Calculated properties

crystal, symmetry, method, Bader volume averaged over Sr sites [Å³], Bader volume averaged over In sites [Å³], Bader volume averaged over Ge sites [Å³], Bader volume averaged over Si sites [Å³]
SrIn2GeSi, P3m1, r²SCAN, 20.3, 24.9, 31.3, 30.7